First-principles data

With PBEsol + Landauer transport, we obtain for C at the Σ5 (210)[001] symmetric tilt boundary in body-centred cubic Mo (interstitial site, solute coverage 1.13 atoms/nm²) (remark: the same calculation in r2SCAN missed its lab check on pure metals' clean boundaries; may not be converged) an excess specific resistance relative to the clean boundary of -0.014 fΩ m², a Sharvin-corrected specific resistance of 0.894 fΩ m², a mean electron reflection probability of 52.8 % and an area-normalized Landauer conductance of 0.5909 ×10¹⁵ S/m².